Task: estimate the r²SCAN result for MgPbHg$_6$Se$_8$ in #6.
Answer: mass density 7.070 g/cc, ⟨d$_{NN}$⟩ 2.665 Å, a-axis length 7.220 Å, b 8.801 Å, unit-cell edge length c 7.639 Å and cell angle beta (conventional cell) 90.50 degrees

Q: What does r²SCAN give for BaAu$_4$Sb$_2$ in #166?
A: The mass density is 11.21 g/cc, the ⟨d$_{NN}$⟩ is 2.854 Å, the a-axis length is 4.739 Å, the unit-cell edge length c is 26.70 Å and the average distance from the Au site to its first coordination shell is 3.037 Å.

Task: estimate the GGA-PBEsol result for MnPt$_2$Co$_3$ in #12.
Answer: mass density 13.91 g/cc, ⟨d$_{NN}$⟩ 2.563 Å, a-axis length 8.228 Å, b 3.670 Å, unit-cell edge length c 5.188 Å and cell angle beta (conventional cell) 108.6 degrees

Q: What does rev-vdW-DF2 give for HfSn$_2$S$_2$Te$_2$Se$_2$ in #12?
A: The mass density is 5.962 g/cc, the ⟨d$_{NN}$⟩ is 2.692 Å, the a-axis length is 14.16 Å, the b is 3.742 Å, the unit-cell edge length c is 9.800 Å and the cell angle beta (conventional cell) is 106.7 degrees.